DFT results

* Co adatom on a free-standing 1T-PtS₂ monolayer containing a single top-layer S vacancy: r2SCAN+rVV10 (remark: not checked against measurements; assumes that the spin changes freely) penetration barrier from above, relative to the landing site 2.05 eV, penetration barrier from below, relative to the landing site 1.53 eV
* InGaZnO₄ (amorphous, low density, 4.75 g/cm³), In atom (bonded to 5 O; 3.77 Å from the defect) at an O vacancy holding two H (charge 0; as two H on metals; the missing O was bonded to 2 In, 1 Ga and 1 Zn; nearest metals In at 2.0 Å, Ga at 2.3 Å, In at 2.5 Å, Zn at 2.5 Å and Zn at 3.4 Å): r²SCAN (remark: such values missed their lab check, which had only other elements; a learned potential made the glass) ¹¹⁵In nuclear quadrupole coupling constant (C_Q) -150 MHz, quadrupolar asymmetry parameter ηQ 0.57
* H₂S on an initially clean (100) surface of TiN, adsorbed as the whole molecule, 0.86 per square nanometre: vdW-DF2 (remark: the same calculation in r2SCAN+rVV10 missed its lab check) ΔE_ads (negative means binding) -0.43 eV
* amorphous Ga-Zn-O with Ga:Zn = 5:1, Ga atom (neighbours O at 1.78, 1.85, 1.86 and 1.88 Å; nearest metal Ga at 3.05 Å; 2.3 Å from the defect) at an O vacancy holding two H (charge +1; as unbonded H and H on metal; the missing O was bonded to 3 Ga; nearest metals Ga at 1.7 Å, Ga at 2.1 Å, Ga at 2.5 Å, Ga at 3.0 Å and Ga at 3.4 Å): LAK on r2SCAN geometries (remark: a learned potential made the glass; the isotropic part lacks core polarization; this form is never the stable one in HSE06) isotropic hyperfine parameter for ⁶⁹Ga -115 MHz, principal value of A(⁶⁹Ga) with the smallest magnitude -110 MHz, principal ⁶⁹Ga HFCC (middle in magnitude) -116 MHz, principal ⁶⁹Ga hyperfine coupling constant of largest magnitude -118 MHz